DFT results

compound  symmetry  case  functional  calculated widest gap near the Fermi level [eV]  calculated gap between filled and empty levels [eV]
MgCdZn2O4  Pm, #6  Au on the Mg site (AuMg), substituted fraction x = 1/4  GGA-PBE  0.526  0.000